compound  symmetry  case  method  remark  result
cubic FeMnTa2  Fm-3m  -  mBEEF  -  average DOS within approximately ±0.2 eV of the Fermi level 0.622 states/eV per atom; avg. Fermi velocity vF 3.447 10⁵ m/s; spin polarization near the Fermi level 66.29 %; largest local magnetic moment (spin contribution) 1.579 Bohr magnetons
AlCu2  -  (001)-oriented film, ~8 Å thick ({0001} of the parent hexagonal lattice), outermost Al replaced by In  r²SCAN  -  average DOS within approximately ±0.2 eV of the Fermi level 0.342 states/eV per atom
monoclinic GeSiC (010)  Cm  6.6 Å thick layer  HSE  -  average DOS within approximately ±0.2 eV of the Fermi level 0.234 states/eV per atom
tetragonal InRu4Sc5  P4/mmm  -  r²SCAN  -  average DOS within approximately ±0.2 eV of the Fermi level 0.545 states/eV per atom
tetragonal Zr4ScN5 (110)  I4/m  15.2 Å thick layer  DFT-LDA  -  average DOS within approximately ±0.2 eV of the Fermi level 0.307 states/eV per atom
tetragonal SnBa4P  P4/mmm  -  r²SCAN  -  average DOS within approximately ±0.2 eV of the Fermi level 0.592 states/eV per atom
ZrRhGa  P-62m  -  GGA-PBEsol  -  average DOS within approximately ±0.2 eV of the Fermi level 0.602 states/eV per atom
rhombohedral Zn2AgBa (11-20)  R3m  9.0 Å thick layer  HISS  -  average DOS within approximately ±0.2 eV of the Fermi level 0.670 states/eV per atom
TaH2  -  (111)-oriented film, approximately 10 Å thick, with Cl on the outermost H sites  r²SCAN  -  average DOS within approximately ±0.2 eV of the Fermi level 0.346 states/eV per atom
Sc2Co2Si  Immm  (100) surface, 7.5 Å film  DFT-LDA  -  average DOS within approximately ±0.2 eV of the Fermi level 0.979 states/eV per atom
tetragonal CoTiGe2 (100)  P4/nmm  9.2 Å thick layer  optPBE-vdW  -  average DOS within approximately ±0.2 eV of the Fermi level 0.634 states/eV per atom
tetragonal Y2MgCa (110)  P4/mmm  5.3 Å thick layer  GGA-PBEsol  -  average DOS within approximately ±0.2 eV of the Fermi level 1.343 states/eV per atom
cubic GaNiFeMn (110)  F-43m  6.0 Å thick layer  GGA-PBEsol  doubtful  average DOS within approximately ±0.2 eV of the Fermi level 1.034 states/eV per atom; spin polarization near the Fermi level 8.27 %; largest local magnetic moment (spin contribution) 3.163 Bohr magnetons
triclinic Cu2Au13 (100)  P-1  9.9 Å thick layer  r²SCAN  -  average DOS within approximately ±0.2 eV of the Fermi level 0.298 states/eV per atom
Zn2Rh2Mg  -  (100)-oriented film, roughly 14 angstroms thick, using the ordered phase's crystallographic axes, outermost zinc atoms replaced by aluminum  HSE  -  average DOS within approximately ±0.2 eV of the Fermi level 0.255 states/eV per atom
orthorhombic NiVGe (110)  Pnma  9.3 Å thick layer  GGA-PBEsol  -  average DOS within approximately ±0.2 eV of the Fermi level 0.971 states/eV per atom
tetragonal ZnPdLaGe2 (100)  I-4m2  4.2 Å thick layer  MS-PBEl  -  average DOS within approximately ±0.2 eV of the Fermi level 0.331 states/eV per atom
monoclinic Ni4Pd3Co2 (001)  C2/m  11.0 Å thick layer  r²SCAN  -  average DOS within approximately ±0.2 eV of the Fermi level 1.003 states/eV per atom; spin polarization near the Fermi level -75.54 %; largest local magnetic moment (spin contribution) 2.246 Bohr magnetons
SnTa4C2P  -  (11-20)-oriented film, thickness: approx. 8 Å, indexing: ordered cell  r²SCAN  -  average DOS within approximately ±0.2 eV of the Fermi level 0.495 states/eV per atom
rhombohedral TlAgO2  R-3m  -  r²SCAN  -  average DOS within approximately ±0.2 eV of the Fermi level 0.221 states/eV per atom; avg. Fermi velocity vF 2.094 10⁵ m/s
L10 HgPt (110)  -  4.2 Å thick layer  GGA-PBEsol  doubtful  average DOS within approximately ±0.2 eV of the Fermi level 0.525 states/eV per atom
monoclinic SnNbSe4  C2/m  nanosheet, 1L  DFT-LDA  -  average DOS within approximately ±0.2 eV of the Fermi level 0.503 states/eV per atom
tetragonal ZnPt2SrGe (100)  I-4m2  6.5 Å thick layer  r²SCAN  doubtful  average DOS within approximately ±0.2 eV of the Fermi level 0.418 states/eV per atom
tetragonal Fe2ThSi2 (100)  I4/mmm  4.0 Å thick layer  GGA-PBEsol  -  average DOS within approximately ±0.2 eV of the Fermi level 0.729 states/eV per atom; spin polarization near the Fermi level -14.88 %; largest local magnetic moment (spin contribution) 0.969 Bohr magnetons